Compound & Symmetry & Functional & Computed minimum direct band gap with spin-orbit coupling [eV] \\
\hline
Mo2WTe4Se2 & P-6m2, no. 187 & r²SCAN+rVV10 & 0.49 \\